HSE06 gives double perovskite Sr2CdWO6 (P21/c) a high-frequency relative permittivity of 4.10, a refractive index n of 2.02, a birefringence Δn of 0.015, a reflectance in the transparent region below the gap of 0.115 and an electronic part of the polarisability (αel) of 16.6 Å³ per formula unit.

r²SCAN+rVV10 predicts that tetragonal Ag2MgSnTe4 (I-42m) has an average second-order on-site IFC of Ag atoms of 54 N/m, an average second-order on-site IFC of Mg atoms of 72 N/m, an average second-order on-site IFC of Sn atoms of 144 N/m and an average second-order on-site IFC of Te atoms of 103 N/m.

r²SCAN+U predicts that triclinic BaFe2(P2O7)2 (P-1) (at T = 600 K) has a cubic anharmonic force as a percentage of the harmonic force at classical thermal displacements of 18, a percentage of the inverse lifetime of heat-carrying phonons due to four-phonon collisions of 15 and a 100 × κC/(κP + κC) of 26.

r2SCAN gives tetragonal Ag2MgSnS4 (I-4) a combined compliance S11 + S12 (0 K) of 23.4 1/TPa, an elastic compliance constant s13 at T = 0 K of -17.6 1/TPa and an elastic compliance constant s33 at T = 0 K of 41.6 1/TPa.

HSE06 gives rhombohedral Y2SeF4 (R-3m) a high-frequency relative permittivity of 3.97, a refractive index n of 1.99, a birefringence Δn of 0.106, a reflectance in the transparent region below the gap of 0.110 and an electronic part of the polarisability (αel) of 11.9 Å³ per formula unit.

r2SCAN gives BiGaCrO6 (P42nm) a vibrational free energy F_vib at T = 50 K of 68 meV/atom, a vibrational free energy F_vib at T = 100 K of 67 meV/atom, a vibrational free energy F_vib at T = 200 K of 59 meV/atom, a vibrational free energy F_vib at T = 298 K of 44 meV/atom, a vibrational free energy F_vib at T = 600 K of -38 meV/atom and a vibrational free energy F_vib at T = 1000 K of -201 meV/atom.

r2SCAN predicts that monoclinic CuMg(SO4)2 (P21/c) (at T = 300 K) has an intragrain lattice thermal conductivity along a for a grain size of 100 nm of 2.9 W/m·K, a b-axis κph within one 100 nm crystallite of 3.5 W/m·K and a c-axis κph within one 100 nm crystallite of 3.6 W/m·K.

HSE06 + spin-orbit coupling gives WC-type NbN (P-6m2) a conductivity-to-relaxation-time ratio (undoped, a direction, 300 K) of 18 ×10¹⁸ per Ω m s, a conductivity-to-relaxation-time ratio (undoped, a direction, 600 K) of 21 ×10¹⁸ per Ω m s, a conductivity-to-relaxation-time ratio (undoped, a direction, 900 K) of 26 ×10¹⁸ per Ω m s, an intrinsic c-axis conductivity normalised by the relaxation time τ at room temperature of 14 ×10¹⁸ per Ω m s, an intrinsic c-axis conductivity normalised by the relaxation time τ at 600 K of 15 ×10¹⁸ per Ω m s and an intrinsic c-axis conductivity normalised by the relaxation time τ at 900 K of 18 ×10¹⁸ per Ω m s.

r2SCAN predicts that K2NiF4-type Ca2GeO4 (I4/mmm) has a static k value of 20.8.

r2SCAN gives hilgardite-1A (Ca2B5O9Cl·H2O) (P1) (remark: signs depend on the cell's orientation) a linear EO (Pockels) coefficient r53 of 0.82 pm/V, a linear EO (Pockels) coefficient r31 of 0.80 pm/V, a linear EO (Pockels) coefficient r22 of -0.70 pm/V, a linear EO (Pockels) coefficient r21 of -0.52 pm/V, a linear EO (Pockels) coefficient r41 of 0.48 pm/V and a linear EO (Pockels) coefficient r63 of 0.43 pm/V.

r²SCAN + spin-orbit coupling predicts that holes in IrN2 (P21/c) (remark: The undoped crystal's own electrons and holes change the coefficient by 10 μV/K or more up to 10¹⁹ per cm³ at 600 K and up to 10²⁰ at 900 K, and the second set's often at heavier doping and lower temperature too. Those values hang on the gap, and on giving electrons and holes the same relaxation time. r2SCAN usually makes a gap too narrow. HSE06 gives these bands a gap of 1.10 eV) has a thermoelectric power (TEP) at 600 K with doping of 1e+18 per cubic centimetre of 323 μV/K, a thermoelectric power (TEP) at 600 K with doping of 1e+19 per cubic centimetre of 421 μV/K, a thermoelectric power (TEP) at 600 K with doping of 1e+20 per cubic centimetre of 268 μV/K and a thermoelectric power (TEP) at 600 K with doping of 1e+21 per cubic centimetre of 117 μV/K.

r²SCAN+rVV10 gives tetragonal Ag3CuI4 (I-42m) a high-frequency edge of the phonon DOS of 145 cm⁻¹, a highest zone-center longitudinal optical phonon frequency of 145 cm⁻¹, a phonon band center of 84 cm⁻¹, a Debye temperature θD from the average phonon frequency of 160 K, a widest gap in the phonon density of states of 8 cm⁻¹ and a zero-point energy of 15.6 meV/atom.

r²SCAN + spin-orbit coupling gives SnGe2Si (I-42d) (remark: The undoped crystal's own electrons and holes change the coefficient by 10 μV/K or more up to 10¹⁸ per cm³ at 600 K and up to 10¹⁹ at 900 K, and the second set's often at heavier doping and lower temperature too. Those values, of which some even have their sign reversed, hang on the gap, and on giving electrons and holes the same relaxation time. r2SCAN usually makes a gap too narrow. HSE06 gives these bands a gap of 0.92 eV) a S_undoped(300 K) of -366 μV/K, a S_undoped(600 K) of -212 μV/K and a S_undoped(900 K) of -153 μV/K.

PBEsol gives Ti3P-type Nb3Si (P42/n) a superconducting Tc (mu* = 0.10) of 0.74 K and a superconducting Tc (mu* = 0.16) of 0.00 K.

r²SCAN + spin-orbit coupling gives hexagonal MoTe2 (P-6m2) (remark: The undoped crystal's own electrons and holes change the coefficient by 10 μV/K or more up to 10¹⁹ per cm³ at 900 K, and the second set's often at heavier doping and lower temperature too. Those values hang on the gap, and on giving electrons and holes the same relaxation time. r2SCAN usually makes a gap too narrow. HSE06 gives these bands a gap of 1.25 eV) a Sa (undoped, 600 K) of -112 μV/K, a Sa (undoped, 900 K) of -88 μV/K, an intrinsic c-axis thermopower at 600 K of -805 μV/K and an intrinsic c-axis thermopower at 900 K of -593 μV/K.

r²SCAN + spin-orbit coupling predicts that tetragonal Ag2MgSiTe4 (I-42m) (remark: The undoped crystal's own electrons and holes change the coefficient by 10 μV/K or more up to 10¹⁸ per cm³ at 900 K, and the second set's often at heavier doping and lower temperature too. Those values hang on the gap, and on giving electrons and holes the same relaxation time. r2SCAN usually makes a gap too narrow. HSE06 gives these bands a gap of 1.22 eV) has a S (undoped, τ ∝ 1/DOS, 600 K) of -581 μV/K and a S (undoped, τ ∝ 1/DOS, 900 K) of -353 μV/K.

r2SCAN gives trigonal Cs2PtC2 (P-3m1) an average second-order on-site IFC of Cs atoms of 28 N/m, an average second-order on-site IFC of Pt atoms of 210 N/m and an average second-order on-site IFC of C atoms of 507 N/m.

r²SCAN+U predicts that rhombohedral MnFeTi(PO4)3 (R3c) (at T = 300 K) has a cutoff frequency for 50% of the phonon heat transport of 58 cm⁻¹ and a cutoff frequency for 90% of the phonon heat transport of 175 cm⁻¹.

r²SCAN + spin-orbit coupling predicts that rhombohedral Sb2Se2S (R3m) (remark: The undoped crystal's own electrons and holes change the coefficient by 10 μV/K or more up to 10¹⁸ per cm³ at 600 K and up to 10¹⁹ at 900 K, and the second set's often at heavier doping and lower temperature too. Those values hang on the gap, and on giving electrons and holes the same relaxation time. r2SCAN usually makes a gap too narrow. HSE06 gives these bands a gap of 0.55 eV) has a ratio of electrical conductivity to relaxation time at room temperature without doping of 0.00050 ×10¹⁸ per Ω m s, a ratio of electrical conductivity to relaxation time at 600 K without doping of 0.093 ×10¹⁸ per Ω m s and a ratio of electrical conductivity to relaxation time at 900 K without doping of 0.72 ×10¹⁸ per Ω m s.

r²SCAN+U gives tetragonal MnGa2O4 (I-4) (at T = 300 K) a phonon thermal conductivity of 15 W/m·K, a phonon thermal conductivity of the isotopically pure crystal of 15 W/m·K, a phonon thermal conductivity for a grain size of 100 nm of 8.4 W/m·K, a lattice heat diffusivity of 6.6 mm²/s, a volumetric heat capacity at constant volume of 2.31 MJ/(m³ K) and a heat-capacity-weighted anharmonic phonon linewidth as a percentage of frequency of 1.0.

r²SCAN+U predicts that ZnVSiO5 (P-1) has a root-mean-square displacement of Zn along one axis at 298 K of 0.097 Å, a root-mean-square displacement of V along one axis at 298 K of 0.065 Å, a root-mean-square displacement of Si along one axis at 298 K of 0.062 Å and a root-mean-square displacement of O along one axis at 298 K of 0.080 Å.

r²SCAN + spin-orbit coupling predicts that holes in BaTiO3 (Amm2) has a thermoelectric power (TEP) at 900 K with doping of 1e+18 per cubic centimetre of 830 μV/K, a thermoelectric power (TEP) at 900 K with doping of 1e+19 per cubic centimetre of 632 μV/K, a thermoelectric power (TEP) at 900 K with doping of 1e+20 per cubic centimetre of 434 μV/K and a thermoelectric power (TEP) at 900 K with doping of 1e+21 per cubic centimetre of 239 μV/K.

r2SCAN predicts that monoclinic RhAsP (P21/c) (remark: without LO-TO splitting) has an ω_max(Γ) of 458 cm⁻¹.

r2SCAN gives CsCl-type CaPd (Pm-3m) a phonon cutoff energy of 29 meV.